{"formula": "ordered Si0.5Sn0.5", "sg": "P-3m1", "case": "[11-20] axis strained uniaxially by -2%", "xc": "SG4", "volume per atom [A^3/atom]": 26.4}
{"formula": "C12H14MnN4O14", "sg": "P-1", "case": "external pressure of 0.5 GPa", "xc": "r²SCAN+rVV10", "largest local spin magnetic moment μ_spin [μB]": 4.010}